{"compound": "Ag2Cd3HgAl2S8", "space_group": "Pm", "method": "PET-OMat-S (machine-learned potential)", "formation energy [eV/atom]": -0.59}
{"compound": "V2MoPd", "space_group": "P4/mmm", "method": "PET-OMAD-S (machine-learned potential)", "formation energy [eV/atom]": -0.15}
{"compound": "La3Cu2Sn2", "space_group": "Immm", "method": "BEEF-vdW", "remark": "doubtful: it includes the strain energy of another functional's geometry", "formation energy [eV/atom]": -0.52}
{"compound": "MgB2S4", "space_group": "I4/m", "method": "OFR2", "remark": "doubtful: it includes the strain energy of another functional's geometry", "formation energy [eV/atom]": -0.71}
{"compound": "PdNiAu2Sn6", "space_group": "P2_1/c", "method": "MACE-MPA-0 (machine-learned potential)", "formation energy [eV/atom]": -0.21}
{"compound": "Pt8Sb", "space_group": "I4/mmm", "method": "DFT-r2SCAN", "formation energy [eV/atom]": -0.09}
{"compound": "NbTi2Sn2S10", "space_group": "C2/m", "system": "free-standing 2D crystal, 1-layer", "method": "rVV10", "formation energy [eV/atom]": -0.87}
{"compound": "Cd4S3Se", "space_group": "C2/m", "method": "BEEF-vdW", "remark": "doubtful: it includes the strain energy of another functional's geometry", "formation energy [eV/atom]": -0.53}
{"compound": "InBi3S2SeTe3", "space_group": "Imm2", "method": "DFT-r2SCAN", "formation energy [eV/atom]": -0.11}
{"compound": "Ba3Sn8Bi", "space_group": "P3m1", "method": "DFT (LDA)", "remark": "doubtful: it includes the strain energy of another functional's geometry", "formation energy [eV/atom]": -0.42}
{"compound": "AlGaPbBr6", "space_group": "R3", "method": "rSCAN", "remark": "doubtful: it includes the strain energy of another functional's geometry", "formation energy [eV/atom]": -1.16}
{"compound": "Pt5PdTe4S8", "space_group": "P1", "method": "BEEF-vdW", "remark": "doubtful: it includes the strain energy of another functional's geometry", "formation energy [eV/atom]": -0.28}
{"compound": "Y5Ru4Ga", "space_group": "P4/mmm", "method": "DFT-PBEsol", "formation energy [eV/atom]": -0.33}
{"compound": "Mo3S2SeTe3", "space_group": "Cm", "system": "free-standing 2D crystal, 1-layer", "method": "DFT (LDA)", "remark": "doubtful: it includes the strain energy of another functional's geometry", "formation energy [eV/atom]": -0.50}
{"compound": "Bi4SnSiO10", "space_group": "Cm", "method": "MACE-MPA-0 (machine-learned potential)", "formation energy [eV/atom]": -1.75}
{"compound": "Hf6TeS", "space_group": "I222", "method": "DFT-PBEsol", "formation energy [eV/atom]": -0.57}